Q: What does PBEsol on r2SCAN geometries give for an extra Bi atom in amorphous Ta36Si14N50 (relaxed from the largest voids, mean over sites) (remark: not checked against measurements; a learned potential made the glass; the glass settled further at some sites)?
A: The solution energy (against bulk Bi) is 1.69 eV.

Task: estimate the PBE0-D3(BJ) on r2SCAN+rVV10 geometries result for one CH4 molecule in SiO2 (amorphous, low density) (at one cell's lowest site, centred 3.45 Å from the nearest atom of the undisturbed glass, closest contact H to O 2.93 Å) (remark: not checked against measurements; the glass is a bond-switching model).
Answer: solution energy (from the free gas, negative if bound) -0.36 eV

Task: estimate the optB86b-vdW on r2SCAN geometries result for interstitial Al in Ti5Si3 in P63/mcm (remark: not checked against measurements; it pushes an atom of Si off its site).
Answer: solution energy (against bulk Al) 0.79 eV

Task: estimate the rev-vdW-DF2 on r2SCAN+rVV10 geometries result for one Ar atom in amorphous organosilicate dielectric (SiCOH) containing one -CH3 group per silicon atom (simulated as Si22C22O33H66) (at one cell's lowest site, centred 2.24 Å from the nearest atom of the undisturbed glass, closest contact Ar to H 2.85 Å) (remark: not checked against measurements; the glass is a bond-switching model).
Answer: solution energy (from the free gas, negative if bound) -0.16 eV

Q: What does RPBE on r2SCAN geometries give for niobium interstitial in amorphous TiN (relaxed from the largest voids, mean over sites) (remark: not checked against measurements; a learned potential made the glass; the glass settled further at some sites)?
A: The solution energy (against bulk Nb) is -0.04 eV.

Q: What does r2SCAN+rVV10 on rescaled r2SCAN geometries give for N bound to the Si vacancy in rhodium silicide in No. 62 (N next to 2 Si and 3 Rh, including the vacancy's formation, N taken from N2 gas, removed Si referred to the pure element) (remark: not checked against measurements)?
A: The solution energy (without zero-point energy) is 4.00 eV and the solution energy (with zero-point energy from r2SCAN) is 3.99 eV.

Task: estimate the PBEsol on r2SCAN geometries result for a Mg-on-Ta substitution (Mg_Ta) in tantalum disilicide in No. 180 (rich limits set by the pure elements or spontaneous vacancies, ignoring other compounds) (remark: not checked against measurements).
Answer: solution energy (Ta-rich, Mg from bulk Mg) 2.64 eV and solution energy (Si-rich, Mg from bulk Mg) 0.89 eV

Task: estimate the r²SCAN result for F trapped at a vacancy in W in Pm-3n (the lowest of the inequivalent W sites, F next to 3 W, including the vacancy's formation, F taken from HF with release of H2) (remark: not checked against measurements).
Answer: solution energy (without zero-point energy) 5.26 eV and solution energy (with zero-point energy) 5.20 eV

Q: What does r²SCAN give for interstitial S in Cu in Fm-3m (most stable site, S next to 6 Cu, S taken from S2 gas) (remark: not checked against measurements)?
A: The solution energy (without zero-point energy) is 2.08 eV and the solution energy (with zero-point energy) is 2.12 eV.

Task: estimate the r2SCAN+rVV10 on r2SCAN geometries result for scandium interstitial in amorphous SiO2 (charge +2, Fermi level at mid-gap, mean over cells' lowest sites) (remark: not checked against measurements; a learned potential made the glass).
Answer: solution energy (against bulk Sc) -0.09 eV and solution energy (against a free Sc atom) -4.28 eV

Task: estimate the r²SCAN result for a Ga-on-Al substitution (Ga_Al) in nickel monoaluminide in No. 221 (remark: not checked against measurements).
Answer: solution energy (against bulk Ga and bulk Al) 0.61 eV

Task: estimate the PBEsol on r2SCAN geometries result for amorphous BN (sp²-bonded) containing one interstitial Al atom (charge +3, Fermi level at mid-gap, mean over cells' lowest sites) (remark: not checked against measurements; the glass is a bond-switching model; the glass settled further in some cells).
Answer: solution energy (against bulk Al) 0.40 eV and solution energy (against a free Al atom) -3.41 eV

Q: What does RPBE on r2SCAN geometries give for a Pd-on-Si substitution (Pd_Si) in titanium disilicide in No. 70 (remark: not checked against measurements)?
A: The solution energy (against bulk Pd and bulk Si) is 1.03 eV.

Task: estimate the r2SCAN+rVV10 result for one Ne atom in SiOCN glass (H atomic fraction 11%, model stoichiometry Si40O40N18C10H14) (at one cell's lowest site, centred 2.57 Å from the nearest atom of the undisturbed glass, closest contact Ne to H 2.57 Å) (remark: not checked against measurements; the glass is a bond-switching model).
Answer: solution energy (from the free gas, negative if bound) -0.15 eV and zero-point correction to the solution energy 0.01 eV

Task: estimate the RPBE on r2SCAN geometries result for an extra Ag atom in amorphous Cu50Zr50 (relaxed from the largest voids, mean over sites) (remark: not checked against measurements; a learned potential made the glass).
Answer: solution energy (against bulk Ag) 0.52 eV

Task: estimate the RPBE on r2SCAN geometries result for a Ni-on-Ti substitution (Ni_Ti) in titanium nitride in No. 225 (rich limits set by the pure elements or spontaneous vacancies, ignoring other compounds) (remark: not checked against measurements; may not be converged with the cell's size).
Answer: solution energy (Ti-rich, Ni from bulk Ni) 3.42 eV and solution energy (N-rich, Ni from bulk Ni) 1.66 eV